Calculated properties

- HfHNF(ads) → HfHN(ads) + F(ads) on HfN(100) with mixed Hf/N termination: rev-vdW-DF2 r(Hf···F) of the scissile bond in the transition structure 3.64 angstrom, absolute value of the transition-state imaginary frequency, frozen slab 72 cm⁻¹, transition-state net Bader charge of the adsorbate -1.38 e, zero-point energy contribution to the forward activation barrier -0.02 eV